{"formula": "fluorite-type Sn₂Pt(111) slab", "case": "outermost layer Sn, subsurface Pt", "xc": "r²SCAN", "perpendicular relaxation of the outermost tin atoms away from the slab's central plane [Å]": 0.00}
{"formula": "sulvanite copper niobium sulfide", "sg": "P4̄3m", "case": "fluorine substitutional on sulfur (FS)", "xc": "HSE", "(+/0) CTL above the VBM [eV]": 1.63, "(+/0) CTL below the CBM [eV]": 1.00, "(0/-) CTL above the VBM [eV]": 2.62, "(0/-) CTL below the CBM [eV]": 0.00}
{"formula": "AgBaSeF", "sg": "P4/nmm", "case": "selenium vacancy (VSe)", "xc": "r2SCAN with HSE06 band edges", "PL band width W(300 K) for electron capture by the +1 state [eV]": 0.41}
{"formula": "Cu₃P₄S₃Br₃", "sg": "Pnma", "case": "sulfur vacancy (VS), on the 4c site with fractional coordinates (0.44, 0.25, 0.38)", "xc": "r2SCAN with HSE06 band edges", "no-phonon line energy for hole trapping by the defect in charge state -1 [eV]": 1.97, "relaxation energy for hole capture in charge state -1 [eV]": 0.57, "average phonon energy for hole capture in charge state -1 [meV]": 31, "Huang–Rhys factor S (lower bound, hole capture, q = -1)": 18.5, "classical energy barrier for hole capture by multiphonon emission at charge -1 [eV]": 0.85, "PL peak position for radiative hole capture by the -1 charge state [eV]": 1.39}
{"formula": "BaGe4O9", "sg": "P321", "case": "C on O's site, site 6g at 0.25 0.51 0.33, in the growth that favours it most", "xc": "r2SCAN with HSE06 band edges", "remark": "further charges may be stable; The perfect crystal gains by a distortion that a defect or a carrier set off in another calculation, so it is probably unstable at 0 K, and these numbers are for the undistorted form", "ΔEf(q = -2) with the Fermi energy at the VBM [eV]": 12.57}
{"formula": "Mo₂Ba₃O₉", "sg": "R3̄c", "case": "neutral oxygen vacancy (VO), 18e site (0.85, 0, 0.25), under O-rich conditions", "xc": "r²SCAN", "formation energy E_f [eV]": 3.92}
{"formula": "ordered ZnSe₀.₅S₀.₅(001) slab", "sg": "P4̄m2", "case": "outermost layer a half-occupied layer of Zn, subsurface S, from the bulk band edges", "xc": "r²SCAN", "VBM depth below vacuum [eV]": 5.72}
{"formula": "Nb5Pd4P4", "sg": "I4/m", "case": "(110) surface, ending in half a plane of Pd over Pd", "xc": "r²SCAN", "work function Φ [eV]": 4.10}
{"formula": "β-quartz silicon(IV) oxide(112̄2) slab", "case": "outermost layer O, subsurface Si, from the bulk band edges", "xc": "r²SCAN", "EA [eV]": 2.76, "lab value": "SiO2 (amorphous): electron affinity 0.9 eV (298 K)"}
{"formula": "Sn₂PtRuNb₂(110) slab", "sg": "I4̄2d", "case": "outermost layer Sn2PtRuNb2, subsurface Sn2PtRuNb2", "xc": "r²SCAN", "surface energy σ [J/m2]": 2.06}
{"formula": "cation-ordered wurtzite WZn₃N₄", "case": "carbon substitutional on nitrogen (CN), Wyckoff site 4b, x = 0.24, y = 0.67, z = 0.62", "xc": "r2SCAN with HSE06 band edges", "remark": "further charges may be stable", "PL band width W(300 K) for electron capture by the 0 state [eV]": 0.38}
{"formula": "Th3P4-type La₃Se₄(100) slab", "case": "outermost layer 2 Se, subsurface 2 La", "xc": "r2SCAN+rVV10", "work function Φ [eV]": 3.00}
{"formula": "tetragonal hafnium(IV) oxide(100) slab", "case": "outermost layer a half-occupied layer of HfO₂, subsurface HfO₂", "xc": "r²SCAN", "bulk CBM minus lowest unoccupied surface-state energy [eV]": 0.35, "isotropic surface stress f (tensile positive) [N/m]": 4.5}
{"formula": "Cs2O2", "sg": "Immm", "case": "interstitial H", "xc": "r2SCAN+rVV10 with HSE06 band edges", "remark": "further charges may be stable", "number of unpaired electrons (q = 0)": 1, "number of unpaired electrons (q = -1)": 0.00}
{"formula": "gallium monoarsenide", "sg": "F4̄3m", "case": "migration of the fluorine interstitial, zinc-blende, -1 charge state", "xc": "HSE", "migration barrier in all three dimensions [eV]": 1.03}
{"formula": "Mg6CdZnO8", "sg": "P4/mmm", "case": "Mg vacancy, site 1a at 0 0 0", "xc": "r2SCAN with HSE06 band edges", "(0/-) CTL above the VBM [eV]": 0.04, "(0/-) CTL below the CBM [eV]": 2.92, "(-/2-) CTL above the VBM [eV]": 0.17, "(-/2-) CTL below the CBM [eV]": 2.79}
{"formula": "La3CuSiSe7", "sg": "P63", "case": "Zr on La's site", "xc": "HSE", "(+/0) CTL above the VBM [eV]": 1.62, "(+/0) CTL below the CBM [eV]": 0.65}
{"formula": "Li4UO5", "sg": "I4/m", "case": "F on O's site, site 8h at 0.09 0.71 0", "xc": "r2SCAN with HSE06 band edges", "number of unpaired electrons (q = +1)": 0.00, "number of unpaired electrons (q = 0)": 1}
{"formula": "trigonal Te", "sg": "P3121", "case": "(10-10) surface, ending in Te over Te and Te, from the bulk band edges", "xc": "r2SCAN+rVV10", "VBM depth below vacuum [eV]": 4.72, "lab value": "Te (P3121): ionisation energy 4.9 eV (sum of gap and electron affinity)"}
{"formula": "Mg0.889Zn0.111Te", "sg": "F-43m", "case": "random alloy", "xc": "HSE", "calculated band gap in the presence of spin-orbit coupling [eV]": 2.89, "calculated bowing constant of the band gap [eV]": 0.67}
{"formula": "beta-GaS", "sg": "P63/mmc", "case": "F on S's site", "xc": "DD-RSH-CAM", "(+/0) CTL above the VBM [eV]": 1.48, "(+/0) CTL below the CBM [eV]": 1.21, "(0/-) CTL above the VBM [eV]": 1.73, "(0/-) CTL below the CBM [eV]": 0.96}
{"formula": "L10 PtZn", "sg": "P4/mmm", "case": "(001) surface, ending in half a plane of Zn over Pt", "xc": "r²SCAN", "isotropic surface stress f (tensile positive) [N/m]": 0.7}
{"formula": "Ga₂MgGeN₄", "sg": "I4̄2m", "case": "magnesium on the gallium site (MgGa), at the defect's most favorable μ limit", "xc": "r2SCAN with HSE06 band edges", "remark": "further charges may be stable", "formation energy with the Fermi level at midgap [eV]": 0.92}
{"formula": "Ba4Sb6O19", "sg": "I23", "case": "O vacancy, site 2a at 0 0 0", "xc": "DD-RSH-CAM", "remark": "further charges may be stable", "(2+/+) CTL above the VBM [eV]": 4.07, "(2+/+) CTL below the CBM [eV]": 0.21, "(+/0) CTL above the VBM [eV]": 4.23, "(+/0) CTL below the CBM [eV]": 0.05}
{"formula": "TiBa₂Si₂O₈", "sg": "P4bm", "xc": "r²SCAN", "ΔEf [eV/atom]": -3.29}
{"formula": "Cd₄CsAs₃(001) slab", "sg": "P4/mmm", "case": "outermost layer a half-occupied layer of Cs, subsurface As", "xc": "r2SCAN+rVV10", "calculated surface electronic gap [eV]": 0.61}
{"formula": "h-yttrium indate", "case": "nitrogen substitutional on oxygen (NO), Wyckoff position 4b at (1/3, 2/3, 0.24)", "xc": "r2SCAN with HSE06 band edges", "300 K emission peak width (FWHM) for capture of a VBM hole by the -1 charge state [eV]": 0.58}
{"formula": "Pr₅Si₂O₁₇Se₃F", "sg": "P1̄", "case": "oxygen vacancy (VO), Wyck. 2i, x/a = 0.35, y/b = 0.69, z/c = 0.32", "xc": "DD-RSH-CAM", "remark": "further charges may be stable; 4f levels left out", "(2+/0) CTL above the VBM [eV]": 4.51, "(2+/0) CTL below the CBM [eV]": 2.67}
{"formula": "Ta₁₋ₓCrₓ (x = 0.75)", "sg": "Im3̄m", "case": "random substitutional alloy", "xc": "r²SCAN", "site-averaged size of the atomic-sphere spin moment on chromium [Bohr magnetons]": 2.34, "site-averaged size of the atomic-sphere spin moment on tantalum [Bohr magnetons]": 0.34}
{"formula": "trirutile iron(III) tellurate", "case": "neutral oxygen vacancy (VO), Wyckoff position 8j (0.31, 0.31, 0.34), O-rich limit", "xc": "r2SCAN+U", "variation of the total magnetic moment [Bohr magnetons]": 0.0}
{"formula": "TiGa₄O₈", "sg": "C2/m", "case": "hydrogen at an interstitial site (Hᵢ)", "xc": "DD-RSH-CAM", "remark": "further charges may be stable", "(+/0) CTL above the VBM [eV]": 4.34, "(+/0) CTL below the CBM [eV]": 1.51}
{"formula": "TaLaBa₂O₆(001) slab", "sg": "P2₁/c", "case": "outermost layer 2 O, subsurface LaTa, from the bulk band edges", "xc": "r²SCAN", "VBM depth below vacuum [eV]": 5.27}